First-principles data

## ordered Mg0.5Zn0.5O [Pmc2_1], Si_O, ordered alloy, lattice site 2a, coordination shell Mg ×2, Zn ×2 at avg. 1.98 Å
r²SCAN results
nearest-neighbor Si-O distance (charge state +6): 1.63 Å
Δr(Si) from the lattice site, q = +6: 1.80 Å
nearest-neighbor Si-O distance (charge state +4): 1.68 Å
Δr(Si) from the lattice site, q = +4: 1.90 Å
nearest-neighbor Si-O distance (charge state +3): 1.69 Å
Δr(Si) from the lattice site, q = +3: 2.01 Å

## IGZO [P2/m], nearest-neighbor Li_Zn–N_O pair, ordered-cation cell, O site, neighbours 2 Ga + 2 Zn, d_avg = 2.03 Å, M = 2 μB (q = +2), M = 1 μB (q = +1), metastable at q = +2
r²SCAN results
remark: one charge is never the lowest (negative U); one charge would lose its carrier to a band; such energies were too low in their lab check
vertical transition energy for radiative electron capture, initial charge state +2: 0.50 eV
Franck-Condon photoionization energy for hole release from charge +2: 1.29 eV

## TiBr4* + H* → TiBr3* + HBr* step on C54-structured TiSi2(131) with Si/Ti termination, Miller indices referred to axes a < b < c
RPBE//rev-vdW-DF2 results
remark: this method puts whole depositions too far uphill
reaction energy at infinite separation of the adsorbed species: 0.29 eV

## aluminum atom replacing tin in a free-standing SnO monolayer
r2SCAN+rVV10 results
remark: a lower bound, as the guest's own compounds aren't counted; not checked against measurements
formation energy of the neutral defect under Sn-rich conditions, with μ_Al referenced to fcc Al: -1.34 eV
formation energy of the neutral defect under O-rich conditions, with μ_Al referenced to fcc Al: -3.97 eV

## Cl_O in amorphous In-Zn oxide (In:Zn = 5:1), mean over sites, E_F = E_CBM, vs. ½Cl2 and ½O2
r²SCAN results
remark: a learned potential made the glass; not checked against measurements; some sites trap no further electrons
defect formation energy, q = +1: 0.53 eV

## germanium, nearest-neighbor B_Ge–N_Ge pair, N↑ − N↓ equivalent to 2 μB at q = -2 and 1 μB at q = -3
DD-r2SCAN results
remark: one charge is never the lowest (negative U); the spin is unsure; it has rearranged away from the named sites; the pair isn't bound at some charges; such values missed their lab check
Franck–Condon energy E_FC in final charge state -2, from the ground-state geometry of initial charge state -3: 0.16 eV
Huang–Rhys factor for lattice relaxation after the charge-state change -3 → -2, evaluated in charge state -2: 10
1D effective phonon energy ħΩ, charge -2, -2/-3 CCD: 15 meV
Franck–Condon energy E_FC in final charge state -3, from the ground-state geometry of initial charge state -2: 0.11 eV
Huang–Rhys factor for lattice relaxation after the charge-state change -2 → -3, evaluated in charge state -3: 8.5
1D effective phonon energy ħΩ, charge -3, -2/-3 CCD: 13 meV

## Y-doped cubic SrTiO3 (Pm-3m) with 6.25% of the Sr sites substituted (1.0×10²¹ cm⁻³), non-SOC calculation, ordered array of neutral impurities, host at its undoped r2SCAN lattice constants
TASK on r2SCAN geometries results
remark: not checked against measurements; forms that distort the whole host were lower
energy shift of the top of the valence band on doping, with the cores of the host atoms lined up: -0.047 eV
retained spectral weight at the valence band maximum (VBM): 99 %
Y share of the VB edge: 0.1 %
conduction-band shift ΔE_c relative to the undoped crystal, aligned at the host cores: 0.071 eV
fraction of spectral weight preserved at the conduction band edge: 100 %
fraction of the conduction band edge state on yttrium: 0.4 %

## gaseous YPhCl2, name: dichloro(phenyl)yttrium
binary-encounter-Bethe (BEB) theory on G0W0 levels//ωB97X-D3(BJ) results
remark: not checked against measurements
electron-impact total ionization cross section (TICS) at 70 eV: 25.3 Å²
electron-impact total ionization cross section (TICS) at 100 eV: 24.3 Å²
electron-impact total ionization cross section (TICS) at 200 eV: 18.8 Å²
electron-impact total ionization cross section (TICS) at 500 eV: 10.9 Å²
electron-impact total ionization cross section (TICS) at 1000 eV: 6.55 Å²

## gas-phase dissociative ionization e⁻ + CoH(cod) → CoH⁺ + cod + 2 e⁻, cod: 1,5-cyclooctadiene
PBE0-D3(BJ)//ωB97X-D3(BJ) results
remark: not checked against measurements; a ground state's spin is unsure
thermodynamic threshold (T = 0 K): 9.64 eV

## the gas-phase oxidative addition Ir(MeCp) + Cl2 → Ir(MeCp)Cl2
ωB97X-D3(BJ) results
Cl–Cl distance of the broken bond in the product: 3.22 Å
Mayer bond order between the formerly bonded Cl atoms in the product: 0.00
interatomic distance R(Ir-Cl) of the newly created bond in the product: 2.28 Å
MBO of the newly formed Ir–Cl bond in the product: 0.90
net atomic charge of Ir in the product from Hirshfeld population analysis: 0.23 e

## the reaction Si2Cl6* → 2 SiCl3* on Si-terminated PtSi(011) (axes b < a < c) precovered with 5.7 Cl per nm², 1.58 nm² cell
r2SCAN+rVV10//rev-vdW-DF2 results
remark: the same calculation in rev-vdW-DF2 missed its lab check on clean surfaces' barriers; the surface itself rearranges; the layer rearranges into a higher form than its reference, and a lower one may exist; a lower path, on which other bonds change too, may exist
transition-state energy relative to the adsorbed reactant: 3.99 eV

## α-cristobalite SiO2(101) with 4.9 single silanols per nm², band of the Si-O stretch of OH bonded to Si (mixed with the motion of the slab's own bonds; 3 modes per cell) at the reacting site after the step Mo(CO)6 → Mo(CO)5* + CO, 1.6 nm² cell
r2SCAN+rVV10 results
remark: such values missed their lab check in r2SCAN+rVV10; the product may have lower forms
harmonic vibrational frequency of the band's lowest mode: 926 cm^-1
harmonic vibrational frequency of the band's highest mode: 967 cm^-1

## a single Pd adatom on Rh(111)
transition-state theory on PBEsol results
remark: the same calculation in r2SCAN+rVV10 missed its lab check on barriers; only a scale, as the barrier is under 3 kT
adatom hop rate per path along the easy diffusion direction at 250 °C: 9e+10 s⁻¹
adatom hop rate per path along the easy diffusion direction at 400 °C: 1.7e+11 s⁻¹

## reaction Al(CH2CHCH2)(N(CH3)2)* → Al(N(CH3)2)* + CH2CHCH2* on Al-terminated NiAl(100)
rev-vdW-DF2 results
r(Al···C) of the scissile bond in the transition structure: 2.67 Å
ν_imag of the transition state (magnitude, slab frozen): 234 cm^-1
ΔE_ZPE‡ for the forward reaction: -0.05 eV

## the gas-phase silylation VCl4 + Si2Cl6 → V(SiCl3)Cl3 + SiCl4
transition-state theory with Eckart tunneling on PW6B95-D3(BJ)//ωB97X-D3(BJ) results
remark: not checked against measurements
log10(k_∞/cm³ molecule⁻¹ s⁻¹) at 100 °C: -43.2
log10(k_∞/cm³ molecule⁻¹ s⁻¹) at 200 °C: -37.2
log10(k_∞/cm³ molecule⁻¹ s⁻¹) at 300 °C: -33.3
log10(k_∞/cm³ molecule⁻¹ s⁻¹) at 400 °C: -30.6

## Nb-doped ZnO (P63mc, 1.39% of Zn sites substituted, 5.9×10²⁰ cm⁻³), periodic array of neutral dopants, undoped r2SCAN lattice, site symmetry m, no SOC
TASK on r2SCAN geometries results
remark: the same calculation in HSE06 missed its lab check; another form is close in energy, and other methods may prefer it
computed shift in bandgap energy from the undoped to the doped crystal (host-like band edges): -0.033 eV